reactant complex of the gas-phase oxidative addition Ru(tmm)(CO)2 + PH3 → RuH(PH2)(tmm)(CO)2, singlet; tmm: trimethylenemethane / PW6B95-D3(BJ)//ωB97X-D3(BJ) (remark: not checked against measurements) / enthalpy relative to the separated reactants at 298 K -157.5 kJ mol⁻¹
the reactant complex of the gas-phase ligand exchange SiHCl(CH3)2 + AlH3 → SiH2ClCH3 + AlH2(CH3), singlet / PW6B95-D3(BJ)//ωB97X-D3(BJ) (remark: not checked against measurements) / enthalpy relative to the separated reactants at 298 K -46.3 kJ mol⁻¹
reactant complex of the gas-phase reaction MoCp2 + Si(OH)(OSiH3)3 → MoH(OSi(OSiH3)3)Cp2, triplet; second reactant: a molecular model of a lone silanol; surface modeled: silica / PW6B95-D3(BJ)//ωB97X-D3(BJ) (remark: not checked against measurements) / enthalpy relative to the separated reactants at 298 K -45.4 kJ mol⁻¹
reactant complex for gas-phase abstraction from Al(CH3)2Cl by atomic fluorine to give Al(CH2)(CH3)Cl and HF, spin multiplicity 2 / PW6B95-D3(BJ)//ωB97X-D3(BJ) (remark: not checked against measurements) / enthalpy relative to the separated reactants at 298 K -344.5 kJ mol⁻¹
the reactant complex of the gas-phase ligand exchange Ti(CH3)2I2 + Al(CH3)3 → Ti(CH3)3I + Al(CH3)2I, singlet / r2SCAN-D4//ωB97X-D3(BJ) (remark: not checked against measurements) / enthalpy relative to the separated reactants at 298 K -24.7 kJ mol⁻¹
reactant adduct in the vapor-phase ligand-exchange step W(CH3)F5 + Al(CH3)3 → W(CH3)2F4 + Al(CH3)2F, calculated as a singlet / ωB97M-V//ωB97X-D3(BJ) (remark: not checked against measurements) / enthalpy relative to the separated reactants at 298 K -29.4 kJ mol⁻¹
reactant complex of the gas-phase abstraction Mo(PhMe)2 + CH3 → Mo(cyclo[C(CH2)CHCHCHCHCH])(PhMe) + CH4, spin multiplicity 2 / ωB97M-V//ωB97X-D3(BJ) (remark: not checked against measurements) / enthalpy relative to the separated reactants at 298 K -6.0 kJ mol⁻¹
the reactant complex of the gas-phase ligand exchange RhCl3 + SiH2Cl2 → RhHCl2 + SiHCl3, singlet / r2SCAN-D4//ωB97X-D3(BJ) (remark: not checked against measurements; a ground state's spin is unsure) / enthalpy relative to the separated reactants at 298 K -79.0 kJ mol⁻¹